Simulation summary

We ran rev-vdW-DF2 on cyclo[CH2CH2CH2CH2CHCH](ads) on Ir(111) (remark: this method missed its lab check) and found that its adsorption energy (negative if bound) is -1.37 eV and its formation energy (against CH4(g) and H2(g)) is 3.86 eV.